First-principles data

compound  theory  result
NbF5 + CH3 → NbF4 + CH3F (abstraction, gas phase)  ωB97X-D3(BJ)  Nb Hirshfeld charge (first product) 1.03 e; r(C–F) for the bond formed in the second product 1.39 angstrom; Mayer's bond order for the new carbon-fluorine bond in the second-listed product 0.86; Hirshfeld charge of the carbon atom in the second product -0.01 e
NbCl5 + CH3 → NbCl4 + CH3Cl (abstraction, gas phase)  ωB97X-D3(BJ)  Nb Hirshfeld charge (first product) 0.67 e; r(C–Cl) for the bond formed in the second product 1.77 angstrom; Mayer's bond order for the new carbon-chlorine bond in the second-listed product 0.97; Hirshfeld charge of the carbon atom in the second product -0.08 e